With PBEsol ΔSCF on r2SCAN+rVV10 geometries, we obtain for a C atom (in C6H14N; bonded to 3 H and C; one of 4 alike) of the adsorbed product of the step SiH3(NiPr2) → SiH3* + NiPr2* on clean Ru(0001) surface (at a coverage of 0.99/nm²) (remark: not checked against measurements; the product may have lower forms; a charge-transfer final state, so the main line may lie higher) a vacuum-referenced C 1s binding-energy shift (work function of the adsorbate-free surface added) vs. gas-phase SiH3(NiPr2) (C bonded to 3 H and C) of -0.45 eV.

With HSE06 ΔSCF on r2SCAN+rVV10 geometries, we obtain for a C atom (in C4H8O; bonded to 2 H and 2 C; one of 2 alike) of reacted butanal (inserted into a surface Si-O bond) on F/a-SiO2 at 4.1 F atoms nm⁻² (at a coverage of 0.69/nm²) (remark: not checked against measurements; one small patch, and a learned potential made the glass; the surface is metastable, as it has a lower form; other products may be lower) a core-level C 1s binding-energy shift (relative to C bonded to 2 H and 2 C in gaseous butanal, 1.50 and 1.52 Å from its heavy neighbours) of -0.79 eV.

With PBEsol ΔSCF on r2SCAN+rVV10 geometries, we obtain for a C atom (bonded to H, N and C) of intact adsorbed pyrrole on monoclinic HfO2(-111) hydroxylated to 2.3 bridged and 2.3 terminal OH groups/nm² (at a coverage of 0.76/nm²) (remark: not checked against measurements) a core-level C 1s binding-energy shift (relative to C bonded to H, N and C in gaseous pyrrole) of -0.52 eV.

With PBEsol ΔSCF on r2SCAN+rVV10 geometries, we obtain for a C atom (in C5H9O2; bonded to 2 C and O) of reacted acetylacetone (enol) (turned into C5H9O2 (with H from the slab, on Si)) on Si(111), with one H on each top Si atom (coverage 0.87 per nm²) (remark: not checked against measurements; other products may be lower) a ΔBE(C 1s) vs. C bound to O and 2 C in Hacac(g), with bonds of 1.31, 1.38 and 1.49 Å to heavy atoms of -2.07 eV.

With PBEsol ΔSCF on r2SCAN+rVV10 geometries, we obtain for a C atom (in C2H6ClSi; bonded to 3 H and Si; one of 2 alike) of reacted SiMe2Cl2 (split into C2H6ClSi (on O) and Cl (with no bond to the surface)) on Al2O3 (amorphous, 7.2 surface OH per nm²) (at a coverage of 0.90/nm²) (remark: not checked against measurements; one small patch, and a learned potential made the glass; the surface is metastable, as it has a lower form; other products may be lower) a core-level C 1s binding-energy shift (relative to C bonded to 3 H and Si in gaseous SiMe2Cl2) of -1.43 eV.